CrPd2Ag [P4/mmm], at 16 GPa by rVV10 => orbital moment of the most magnetic element 0.014 μB
L12 CrPt$_3$, (110)-plane biaxial strain: -1.5% by PBEsol => orbital moment of the most magnetic element 0.129 μB, energy relative to the unstrained cell 9.338 meV/atom, mean in-plane stress, positive in tension -6.875 GPa